SrBiO3 (R-3) / r2SCAN / largest ω<sub>LO</sub> among the polar modes: 557 1/cm
AlCrSbO₆ (P4₂nm, #102) / r2SCAN+U and HSE06 / largest ω<sub>LO</sub> among the polar modes: 840 1/cm
Zr<sub>3</sub>O<sub>3</sub>N<sub>2</sub> (Cm) / r2SCAN / largest ω<sub>LO</sub> among the polar modes: 849 1/cm
CrCeS<sub>3</sub> (Pnma) / r2SCAN+U and PBEsol+U / largest ω<sub>LO</sub> among the polar modes: 377 1/cm
FeMg<sub>4</sub>O<sub>5</sub> (P-1) / r2SCAN+U and HSE06 / largest ω<sub>LO</sub> among the polar modes: 708 1/cm
BaTeS<sub>3</sub> (Pnma) / r2SCAN and r2SCAN+rVV10 / largest ω<sub>LO</sub> among the polar modes: 371 1/cm
ordered AgIn<sub>0.5</sub>Ga<sub>0.5</sub>O<sub>2</sub> (P-3m1) / r2SCAN / largest ω<sub>LO</sub> among the polar modes: 668 1/cm
wurtzite SiC / r2SCAN / largest ω<sub>LO</sub> among the polar modes: 979 1/cm [observed: zone-centre LO phonon 968 cm⁻¹ (2H, 298 K, A1, Raman scattering)]